Computed values

DFT (PBEsol) run on tetragonal TaFePd14 [P4/mmm, #123], In_{Pd} center (site 4 of 5), on 1 of 28 sublattice sites finished: substitution energy = -0.52 eV
r2SCAN+D3(BJ)-ATM run on monoclinic Ca2Zn3In [Cm, #8], (010) surface plane, t_film = 4.5 Å finished: calculated bandgap energy = 0.00 eV
DFT (PBEsol) run on rhombohedral NiCu2Sn4 [R-3m, #166] finished: density of states within about 0.4 eV of the Fermi energy = 0.403 states/eV per atom
DFT-LDA run on trigonal chromium thiochloride [P3m1, #156], sheet, 2-layer slab finished: calculated bandgap energy = 0.48 eV